First-principles data

aqueous [Zn(CH2N5)(OH)(H2O)3], distorted trigonal bipyramidal, singlet, ligand bound by 1 ring N; ligand, in any protonation state: 5-aminotetrazolate / ωB97M-V/SMD//B3LYP-D4 with no outer waters / Wiberg index of the bond between zinc and the ligand's endocyclic nitrogen 0.19 / Zn–OH Wiberg bond index 0.26 / lowest Wiberg index between zinc and an aqua ligand 0.07 / highest WBI among the Zn–H2O bonds 0.10